compound; space group; system; method; remark; result
decomposition of surface-bound SiHOC(CH3)(CHC(CH3)(O)) to adsorbed acetylacetonate and adsorbed SiH on iridium (100); -; acac: acetylacetonate; optB88-vdW//rev-vdW-DF2; not checked against measurements; energy change of the surface reaction, each species adsorbed on its own -0.45 eV
fluorinated rutile SnO2(110) slab with 9.3 surface F per nm²; -; reaction Sn(tfac)3* + F* + Htfac(g) → Sn(tfac)4* + HF(g) (tfac = trifluoroacetylacetonate) at a top Sn atom (originally bonded to 5 O and 1 F), lateral cell area of 1.29 nm²; r2SCAN+rVV10; "not checked against measurements; a state may be metastable; crowded by its periodic images; sensitive to the slab's thickness; the last uptake includes an O atom's return to its site"; reaction energy of the ligand's uptake 1.28 eV
single interstitial Ta atom in a-Al2O3; -; averaged over the lowest-energy site in each cell; r2SCAN+rVV10 on r2SCAN geometries; "not checked against measurements; a learned potential made the glass"; "(3+/4+) thermodynamic transition level above the valence band edge 1.93 eV; (2+/3+) thermodynamic transition level above the valence band edge 2.63 eV; (1+/2+) thermodynamic transition level above the valence band edge 3.37 eV; (0/1+) thermodynamic transition level above the valence band edge 3.63 eV"
(101) surface of α-cristobalite SiO2 with a single-silanol density of 4.9 nm⁻²; -; "Br atom (in BrHOSb; bonded to Sb) of the adsorbed product of the step O-SbBr2* + H2O → O-SbBr(OH)* + HBr (earlier: SbBr3 binds at O-H and loses Br as HBr), at a coverage of 0.61/nm²"; r2SCAN on r2SCAN+rVV10 geometries; "the product may have lower forms; less sure, as electrons probably drifted into a level that the hole pulls down"; "Bader charge of Br with the core hole (hole charge included) 0.14 e; Bader electrons gained by the adsorbate upon core-hole creation (overestimates the charge transfer) 0.14"
beta-Si3N4; P63/m, hexagonal; complex formed by a substitutional aluminum impurity at the silicon site and a substitutional carbon impurity at the silicon site, μ_tot(q = -2) = 1 μB, μ_tot(q = -3) = 0 μB; r2SCAN meta-GGA; "the pair isn't bound at some charges; such energies were too low in their lab check"; "vertical photoionization energy for electron emission from charge state -3 2.77 eV; classical (Franck-Condon) emission energy for radiative hole capture at charge -3 2.22 eV"
InP; -; complex formed by a substitutional beryllium impurity at the indium site and a substitutional silicon impurity at the indium site, charge 0, Cs symmetry, local vibrational mode: the 2nd highest of 12 found about its light atoms; r2SCAN meta-GGA; "further local modes may be missing; the cell may be too small"; "kinetic energy distribution (KED) fraction for the Be atom in the defect 0.74; greater of the fractional contributions to the mode kinetic energy from the 2 P neighbours 2.24 Å away from the Be of the defect 0.06; squared amplitude of the normalised mass-weighted eigenvector on a P atom 2.24 Å from the defect Be, smaller of 2 such values 0.06; kinetic energy distribution (KED) fraction for the Si atom in the defect 0.05; kinetic energy distribution (KED) fraction for one phosphorus atom 2.33 Å from the defect's silicon 0.04; kinetic energy distribution (KED) fraction for one phosphorus atom 2.31 Å from the defect's beryllium 0.03"
SiCl3CH3 on the Mo/Si-terminated (110) surface of tetragonal MoSi2; -; -; rev-vdW-DF2; this method missed its lab check; "adsorption energy E_ads (negative = bound) -1.70 eV; formation energy ΔEf with respect to gaseous CH4, SiH4, HCl and H2 -4.08 eV"
dissociation of adsorbed CH3CH2I into adsorbed CH2CH2I and H on C6H6-precovered Mo(110) (1.7 C6H6 per nm²); -; simulation cell of 1.75 nm² in the surface plane; harmonic transition-state theory on r2SCAN+rVV10//rev-vdW-DF2; "the same calculation in rev-vdW-DF2 missed its lab check on clean surfaces' barriers; the saddle is mainly another motion than the bond's breaking; may be too fast, as any rise to the separated fragments isn't counted; a reactant or product has no intact minimum; further bonds break past the saddle"; "base-10 logarithm of the forward reaction rate constant in s⁻¹ at 200 °C 13.0; base-10 logarithm of the forward reaction rate constant in s⁻¹ at 300 °C 13.1; base-10 logarithm of the forward reaction rate constant in s⁻¹ at 400 °C 13.1"
amorphous Ga-Zn mixed oxide with a molar Ga-to-Zn ratio of 5:1; -; O atom (bonded to 3 Ga at 1.86 to 1.90 Å) (the highest in coupling of 3 such), pristine, quenched model 7; r2SCAN meta-GGA; "such values missed their lab check; a learned potential made the glass"; "¹⁷O quadrupole coupling C_Q (eQV_zz/h) 6.27 MHz; quadrupolar asymmetry 0.52"
theta-Al2O3; -; complex formed by a substitutional gallium impurity at the aluminum site and a substitutional magnesium impurity at the aluminum site, charge +1, spin 1, on the Al site with 4 O at a mean 1.77 Å and the Al site with 6 O at a mean 1.93 Å, about C1 symmetry, nucleus: O with 3 Al at 1.77 to 1.87 Å, 5.03 Å from the atom with the most spin; DD-PBE0 on HSE06 geometries; -; "¹⁷O hyperfine coupling (Axx + Ayy + Azz)/3 -5.55 MHz; uniaxial hyperfine constant b of the oxygen-17 nucleus (A∥ = a + 2b) -4.28 MHz; nuclear quadrupole coupling constant of ¹⁷O 4.02 MHz; Voronoi atomic spin population ρ 0.045 electrons"
gaseous Hf(GeH3)Cl3; -; name: trichloro(germyl)hafnium; G0W0@ωB97X-D3(BJ)//ωB97X-D3(BJ); not checked against measurements; "IE of occupied level 1, numbered from the top with degenerate levels merged 9.8 eV; IE of occupied level 2, numbered from the top with degenerate levels merged 12.0 eV; IE of occupied level 3, numbered from the top with degenerate levels merged 12.3 eV; IE of occupied level 4, numbered from the top with degenerate levels merged 12.7 eV; IE of occupied level 5, numbered from the top with degenerate levels merged 13.0 eV; IE of occupied level 6, numbered from the top with degenerate levels merged 13.6 eV"
amorphous In-Zn oxide (In:Zn = 1:5); -; "Zn atom (bonded to 4 O; 2.94 Å from the defect) at interstitial H (charge +1; as a hydroxyl; nearest metals Zn at 2.3 Å, Zn at 2.4 Å, Zn at 2.6 Å, Zn at 2.7 Å and Zn at 2.8 Å)"; r2SCAN meta-GGA; "such values missed their lab check; a learned potential made the glass; includes a lasting rearrangement of the glass"; "⁶⁷Zn C_Q 29.9 MHz; quadrupolar asymmetry 0.57"
monoclinic P21/c ZrO2 with 12.5% cation-site Al doping and 3.12% of O sites vacant for charge compensation; -; in-plane cell vectors of the polar phase's (001) plane scaled by +2% biaxial strain, own orientation of lowest energy, one special quasi-random Zr28Al4O62 cell; r2SCAN+rVV10; not checked against measurements; "smallest of the three pseudocubic lattice parameters 5.084 Å; intermediate pseudocubic lattice parameter 5.127 Å; maximum pseudocubic lattice parameter 5.348 Å"
gas-phase reaction W(CO)5(NH3) → W(CO)4(NH3) + CO; -; -; a collision-limit estimate on CCSD(T)//PBE0-D3(BJ); not checked against measurements; "upper limit of log10 k∞ (k∞ in s⁻¹) at 200 °C 0.3; upper limit of log10 k∞ (k∞ in s⁻¹) at 300 °C 3.4; upper limit of log10 k∞ (k∞ in s⁻¹) at 400 °C 5.6"
cubic CoSi; P213, cubic; freestanding 0.76 nm (111) film, 12 atomic layers, unlike faces with the top one Co-terminated and cut 0.71 Å above the next Si layer, with 3 O atoms/nm² adsorbed in an ordered layer on the top face, in a competing spin state with moments of up to 0.3 μB that sum to 1.05 μB; PBEsol on rescaled r2SCAN geometries; functionals differ widely on its moments; ΔE per 25-atom cell with respect to the magnetic configuration with moments of up to 0.29 μB totalling 1.53 μB -0.001 eV
Ru(0001) with a (2×2) O adlayer at quarter-monolayer coverage in hcp hollows; -; band of the antisymmetric C-H stretch of CH3 bonded to Ru (2 modes per cell) at the reacting site after the step InMe3 → InMe2* + Me*, lateral cell size 1.0 nm²; rev-vdW-DF2; "not checked against measurements; the product may have lower forms"; infrared band strength per cell for out-of-plane polarisation 0.0 km/mol